DFT results

compound  system  functional  remark  oxygen K-edge photoabsorption cross section at peak 1 of 3 [Mb]  O K-edge XAS peak cross-section (peak 2 of 3) [Mb]  O K-edge XAS peak height (absolute cross section, 3rd of 3 peaks) [Mb]
amorphous InGaZnO<sub>4</sub>  O atom (neighbours Ga at 1.87 Å (which has 4 O), Zn at 1.94 Å (5 O), Zn at 2.07 Å (4 O)), defect-free, quenched sample 5, 1 eV broadening, energy scale calibrated to ZnO's measured peak  r2SCAN with a full core hole  not checked against measurements; a learned potential made the glass  1.26  0.52  0.55